Computed values

[HSE06] NaDyF4 [P3] (remark: 4f levels left out): calculated energy band gap = 9.72 eV
[r2SCAN+rVV10] Rb₂BaGeTe₄ [P2₁2₁2, No. 18]: calculated energy band gap = 0.99 eV